Formula, Functional, Remark, 0 K thermochemical limit for the reaction [eV]
gas-phase dissociative electron attachment e⁻ + Si(OMe)3(OiPr) → Si(OMe)2(OiPr) + OCH3⁻, B2GP-PLYP-D3(BJ)//ωB97X-D3(BJ), not checked against measurements, 3.82